| crystal | case | theory | result |
|---|---|---|---|
| α-cristobalite SiO2(101) with 4.9 single Si-OH groups per nm² | reaction O-H* + SiMe3(OMe) + H2O → O-SiMe3* + MeOH + H2O (first ligand exchange), A = 1.63 nm² per surface cell | r2SCAN+rVV10 | ZPE correction to the activation barrier, relative to the adsorbed state 0.00 eV; zero-point energy correction to the transition-state energy relative to the separated reactants 0.13 eV; zero-point correction to the co-adsorption energy of both molecules before reaction 0.13 eV; change in the reaction energy on including ZPE, for separated reactants going to separated products 0.02 eV |
| clean Si(001)-2×1 treated in a periodic cell of four dimers | reaction SiH4(g) → SiH3* + H* (dissociative adsorption) at the two atoms of one dimer (bare Si and bare Si), A = 1.18 nm² per surface cell | r2SCAN+rVV10 | ZPE correction to the activation barrier, relative to the adsorbed state -0.02 eV; zero-point energy correction to the transition-state energy relative to the separated reactants 0.02 eV; ZPE correction to the adsorption energy of the unreacted adsorbed state 0.04 eV; ΔE_ZPE of the product state, referenced to the separated reactants 0.06 eV |
| clean Ge-terminated Si(001)-(2×1) | reaction SiH2Cl2(g) → SiHCl2* + H* (dissociative adsorption) at the two atoms of one dimer (bare Ge and bare Ge), A = 2.36 nm² per surface cell | r2SCAN+rVV10 | ZPE correction to the activation barrier, relative to the adsorbed state -0.04 eV; zero-point energy correction to the transition-state energy relative to the separated reactants -0.02 eV; ZPE correction to the adsorption energy of the unreacted adsorbed state 0.01 eV; ΔE_ZPE of the product state, referenced to the separated reactants 0.01 eV |
| otherwise H-covered 4H-SiC(0001) | reaction PH2* → PH* + H* (decomposition of an adsorbed fragment; the group's H moves to a surface Si atom that is two bonds from its site) at two neighbouring top atoms (Si-PH2 and bare Si), 0.98 nm² cell | r2SCAN+rVV10 | E_ZPE(TS) − E_ZPE(initial state) -0.10 eV; zero-point vibrational energy (ZPVE) correction to the reaction energy -0.02 eV |